clean Rh(111), reaction AlCl3 → AlCl2* + Cl* (dissociative adsorption), 0.99 nm² cell by r2SCAN+rVV10 (remark: r2SCAN+rVV10's magnetism here may be an artefact) => d(Al–Cl) at the TS (bond cleaved) 2.53 Å, lower-bound estimate of the transition structure's imaginary frequency 86 cm-1
MgCp2 adsorbed on Si0.5Ge0.5(100)-(2×1), with one Cl on each dimer atom, coverage 0.82 per nm², reacted: MgC10H10Cl (with Cl from the surface, on Cl and Si), 3 Mg-C and 1 C-H bonds opened and 1 C-H bond formed by RPBE-D3//r2SCAN+rVV10 (remark: not checked against measurements; one random arrangement of the alloy; other products may be lower) => reactive chemisorption energy, gas-phase reference (negative = exothermic) -0.43 eV
dissociation step *CCHCHC(C)C → *CCHCHCC + *C on the (0001) facet of Ru by harmonic transition-state theory on optB88-vdW//rev-vdW-DF2 (remark: the same calculation in rev-vdW-DF2 missed its lab check on barriers) => log10(kf/s⁻¹) at 200 °C 4.3, log10(kf/s⁻¹) at 300 °C 5.9, log10(kf/s⁻¹) at 400 °C 7.1, log10 of the reverse reaction rate per site in s⁻¹ at unit coverages and 300 °C 3.0
gaseous NiH(dmap), name: (1-dimethylamino-2-propoxo)hydridonickel by B2GP-PLYP-D3(BJ)//ωB97X-D3(BJ) (remark: the singlet is spin-contaminated, so the true gap may differ much) => ΔE(triplet → singlet) excluding zero-point energy 0.47 eV
rutile TiO2 with 2 La for Ti and 2 interstitial H in 8 formula units, lowest arrangement found, stress-free, space group P-1, the ideal rutile cell's axes a ≤ b by PBEsol on r2SCAN+rVV10 geometries (remark: this method missed its lab check; the rutile cell is probably only metastable; the rutile cell is partly reconstructed) => a-axis high-frequency permittivity ε∞ 5.14, ε^∞_bb 5.31, high-frequency dielectric constant along c 5.74
h-BN-like GaN with 2.08% B substitution on the cation sublattice, layers constrained to be planar, stress-free, one quasi-random Ga47BN48 cell by r2SCAN+rVV10 => Q_Bader(Ga), mean 1.70 e, Q_Bader(B), mean 2.26 e, Q_Bader(N), mean -1.72 e
Ir(111) slab with a p(2×2) array of O adatoms in threefold fcc positions (¼ monolayer), Cl atom (bonded to B, and to Ir of the surface; one of 2 alike) of intact adsorbed BCl3, coverage 0.98 per nm² by r2SCAN+rVV10 (remark: partly dissociated, with a bond stretched by over 18%; a bond of the surface opens) => bond distance R(Cl–B) 2.11 Å, Cl–Ir(surf) bond length 2.38 Å, height relative to the topmost heavy atom of the surface before adsorption 1.1 Å
GaN, germanium-hydrogen pair (Ge_Ga–H_i), charge 0, Cs symmetry, local vibrational mode: the highest of 3, mainly a stretch of Ge-H by HSE06 at r2SCAN's lattice => harmonic vibrational frequency 1702 cm-1
gas-phase ion-pair formation e⁻ + GeMe(OH)2 → Ge(OH)2⁺ + CH3⁻ + e⁻ by ωB97M-V//ωB97X-D3(BJ) (remark: not checked against measurements) => 0 K thermochemical threshold energy 10.60 eV
amorphous In-Ga-Zn-O (In:Ga:Zn = 1:1:2), Ga atom (bonded to 4 O; 2.84 Å from the defect) at an O vacancy holding one H (charge -1; as H on metal; the missing O was bonded to 2 In and 2 Zn; nearest metals In at 1.7 Å, Zn at 1.9 Å, Zn at 2.0 Å, Zn at 2.6 Å and Zn at 3.3 Å) by LAK on r2SCAN geometries (remark: such values missed their lab check; a learned potential made the glass; it may ionize in a larger cell; metals trap two of the electrons, and in HSE06 such forms are almost never as stable as charge +1; includes a lasting rearrangement of the glass) => ⁷¹Ga QCC (C_Q) -21.1 MHz
AlRh (Pm-3m), free-standing 1.05 nm thick (110) film, 5 atomic layers, with 8 Cl atoms/nm² adsorbed in an ordered layer on the top face, 300 K, current along [001] by RPBE on rescaled r2SCAN geometries (remark: not checked against measurements; the adsorbed atoms are so close that they probably repel and overlap) => ballistic electrical conductance per unit width with a rigid -0.2 eV shift of the Fermi level 8.77 G₀/nm, ballistic electrical conductance per unit width with a rigid -0.1 eV shift of the Fermi level 8.18 G₀/nm, ballistic electrical conductance per unit width with a rigid +0.1 eV shift of the Fermi level 7.57 G₀/nm, ballistic electrical conductance per unit width with a rigid +0.2 eV shift of the Fermi level 6.74 G₀/nm
Ge–Si bond oxidation by peracetic acid in water (GeH(GeH3)2–SiH3 cluster model of SiGe), 3 further explicit waters, etchant at 1 mol/L, one-step oxidation by PBE0-D3(BJ)/SMD//B3LYP-D4 (remark: this method missed its lab check; the change with temperature is unreliable; ωB97M-V's barriers for Ge and SiGe are far above those from measured etch rates) => decadic logarithm of the Eyring–Polanyi rate per bond in s⁻¹ at 80 °C with etchant at 1 mol dm⁻³ -3.0
gas-phase reaction Y(nPr)3 → Y(nPr)2 + nPr by ωB97M-V//PBE0-D3(BJ) (remark: not checked against measurements) => DH_298 (bond dissociation enthalpy) 287.8 kJ/mol, G(products) − G(reactants) at 298 K and 1 bar 225 kJ/mol, G(products) − G(reactants) at 500 K and 1 bar 182 kJ/mol, G(products) − G(reactants) at 700 K and 1 bar 140 kJ/mol
Si, indium-tellurium pair (In_Si–Te_Si), charge +1, atom: Te with 3 Si at 2.59 Å and 1 In at 2.85 Å, part of the defect by r2SCAN ΔSCF (remark: such values missed their lab check, which had only other elements; one k-point can split like atoms by about 0.3 eV) => Te 3d XPS chemical shift vs. Te on the Si site (q = +2) -0.68 eV, initial-state term of ΔEB(Te 3d) (reference: Te on the Si site, defect charge +2) -0.75 eV, Te 3d XPS shift due to final-state effects (referenced to tellurium substituting for silicon in the +2 charge state) 0.07 eV
PF3 adsorbed on Al-terminated RuAl(100) precovered with 7.4 Al per nm², 1.07 nm² cell by RPBE//rev-vdW-DF2 (remark: the same calculation in rev-vdW-DF2 missed its lab check on clean surfaces) => adsorption energy (negative values indicate binding) -0.07 eV
thermal ALD of NiSi on Ni/Si-terminated NiSi(111) from NiCp(NO), then Si2Cl6, then H2, doses: 10 Pa for 2 s then 100 Pa for 10 s then 100 Pa for 10 s, with 5 s purges by a mean-field microkinetic model on rev-vdW-DF2 (worse than guessing on published processes) (remark: this model missed its lab check; the model has no sink for the precursor's carbon, so any that stays limits growth; saturation is unsure, as dense layers rebuild the surface; no growth of NiSi, with solid C favoured; that may be false, as this functional puts deposition too far uphill; not yet steady) => net GPC (Ni, 200 °C) 0.059 atoms/nm², net GPC (Si, 200 °C) 0.00 atoms/nm²